crystal; case; functional; remark; reaction energy with each species adsorbed separately [eV]
reaction Ru(dmpd)2* + H* → Ru(dmpd)* + Hdmpd* on Ru(10-11); Hdmpd: 2,4-dimethyl-1,3-pentadiene, dmpd: 2,4-dimethylpentadienyl; RPBE//rev-vdW-DF2; this method puts whole depositions too far uphill; -2.97
CCO(a) → C2(a) + O(a) on the Mo(111) facet; -; optB88-vdW//rev-vdW-DF2; not checked against measurements; -1.12